DFT results

At the DFT-PBE level, WGeSi [#12] shows a density of states N(E) averaged over approximately E_F ± 0.4 eV of 0.193 states/eV per atom.

According to DFT-PBEsol, a Mg dopant on a Sb site (5-fold site) in a sheet of BiSbTe3 (sublattice concentration 1/6) has an a of 4.248 Å, a b-axis length of 23.69 Å, an out-of-plane distance between the outermost atoms of 3.895 Å, an average nearest-neighbor distance at the 5-coordinate dopant site of 2.944 Å and a change in the in-plane area per atom of -1.542 %.